Calculated properties

a-InGaZnO₄, Ga atom (neighbours O at 1.89, 1.94, 1.97 and 1.99 Å; H at 1.64 Å; nearest metal In at 2.97 Å; 1.64 Å from the defect) at an O vacancy holding one H (charge 0; as H on metal; the missing O was bonded to 2 In, 1 Ga and 1 Zn; nearest metals Ga at 2.1 Å, In at 2.2 Å, Zn at 2.3 Å, In at 2.3 Å and Zn at 3.3 Å) by r2SCAN meta-GGA (remark: a learned potential made the glass; the structure isn't a minimum in HSE06; it may ionize in a larger cell; this form is never the stable one in HSE06) => net s spin on the atom (in its PAW sphere) 0.009 electrons, net p spin on the atom (in its PAW sphere) 0.013 electrons, net d spin on the atom (in its PAW sphere) 0.003 electrons